First-principles data

We ran ωB97X-D3(BJ) on the metathesis reaction Hf(CH3)2I2 + Al(CH3)3 → Hf(CH3)3I + Al(CH3)2I in the gas phase and found that its distance between the newly bonded Hf and C atoms in the first product is 2.20 Å, its Hf-C Mayer BO (bond formed, product 1) is 1.04, its Hirshfeld partial charge on the Hf atom of the first product is 0.70 e, its r(Al–I) for the bond formed in the second product is 2.47 Å, its Al-I Mayer BO (bond formed, product 2) is 1.13 and its charge on the aluminum centre in the second product by Hirshfeld partitioning is 0.53 e.